Simulation summary

With r2SCAN+U, we obtain for Mg2NiWO6 (R3) (T = 600 K) a frequency at which the normalised accumulated lattice thermal conductivity for 100 nm crystallites reaches 50% of 76 cm-1 and a frequency at which the normalised accumulated lattice thermal conductivity for 100 nm crystallites reaches 90% of 198 cm-1.
With r2SCAN, we obtain for Y2ZnO4 (C2/m) (T = 300 K) a frequency at which the normalised accumulated lattice thermal conductivity for 100 nm crystallites reaches 50% of 155 cm-1 and a frequency at which the normalised accumulated lattice thermal conductivity for 100 nm crystallites reaches 90% of 381 cm-1.
With r2SCAN+U, we obtain for La3YFe4O12 (Pm) (T = 300 K) a frequency at which the normalised accumulated lattice thermal conductivity for 100 nm crystallites reaches 50% of 69 cm-1 and a frequency at which the normalised accumulated lattice thermal conductivity for 100 nm crystallites reaches 90% of 269 cm-1.
With r2SCAN+rVV10, we obtain for chalcopyrite CdSnSb2 (T = 600 K) a frequency at which the normalised accumulated lattice thermal conductivity for 100 nm crystallites reaches 50% of 32 cm-1 and a frequency at which the normalised accumulated lattice thermal conductivity for 100 nm crystallites reaches 90% of 93 cm-1.
Calculations on Li2TeO3 (C2/c) (T = 300 K) with r2SCAN+rVV10 yield a frequency at which the normalised accumulated lattice thermal conductivity for 100 nm crystallites reaches 50% of 70 cm-1 and a frequency at which the normalised accumulated lattice thermal conductivity for 100 nm crystallites reaches 90% of 290 cm-1.
Calculations on GeSi2S6 (C2/c) (T = 600 K) with r2SCAN yield a frequency at which the normalised accumulated lattice thermal conductivity for 100 nm crystallites reaches 50% of 49 cm-1 and a frequency at which the normalised accumulated lattice thermal conductivity for 100 nm crystallites reaches 90% of 165 cm-1.
Calculations on Ba3Ag2Zn2P4 (P-3m1) (T = 300 K) with r2SCAN+rVV10 yield a frequency at which the normalised accumulated lattice thermal conductivity for 100 nm crystallites reaches 50% of 64 cm-1 and a frequency at which the normalised accumulated lattice thermal conductivity for 100 nm crystallites reaches 90% of 262 cm-1.
Calculations on BiMn2O5 (Pbam) (T = 300 K) with r2SCAN+U yield a frequency at which the normalised accumulated lattice thermal conductivity for 100 nm crystallites reaches 50% of 73 cm-1 and a frequency at which the normalised accumulated lattice thermal conductivity for 100 nm crystallites reaches 90% of 322 cm-1.
With r2SCAN+rVV10, we obtain for α-UO2(OH)2 (T = 300 K) a frequency at which the normalised accumulated lattice thermal conductivity for 100 nm crystallites reaches 50% of 60 cm-1 and a frequency at which the normalised accumulated lattice thermal conductivity for 100 nm crystallites reaches 90% of 210 cm-1.
With r2SCAN, we obtain for AgCr2S4 (Fd-3m) (T = 300 K) a frequency at which the normalised accumulated lattice thermal conductivity for 100 nm crystallites reaches 50% of 59 cm-1 and a frequency at which the normalised accumulated lattice thermal conductivity for 100 nm crystallites reaches 90% of 159 cm-1.
Calculations on FeVF6 (R-3) (at 600 K) with r2SCAN+U yield a frequency at which the normalised accumulated lattice thermal conductivity for 100 nm crystallites reaches 50% of 89 cm-1 and a frequency at which the normalised accumulated lattice thermal conductivity for 100 nm crystallites reaches 90% of 323 cm-1.
Calculations on La4N2S3 (C2/c) (T = 600 K) with r2SCAN yield a frequency at which the normalised accumulated lattice thermal conductivity for 100 nm crystallites reaches 50% of 45 cm-1 and a frequency at which the normalised accumulated lattice thermal conductivity for 100 nm crystallites reaches 90% of 392 cm-1.